DFT results

Within r2SCAN with HSE06 band edges, a V_O center in rhombohedral Ba2Zr7O16 [R-3] (site 18f at 0.01 0.29 0.14) (remark: further charges may be stable) is found to have a number of unpaired spins in charge state +2 of 0.00, a number of unpaired spins in charge state +1 of 1 and a number of unpaired spins in charge state 0 of 0.00.

Within r2SCAN with HSE06 band edges, a Cu_Ga center in monoclinic CuBeGaSe3 [Cm] (remark: further charges may be stable) is found to have a number of unpaired spins in charge state -1 of 1 and a number of unpaired spins in charge state -2 of 0.00.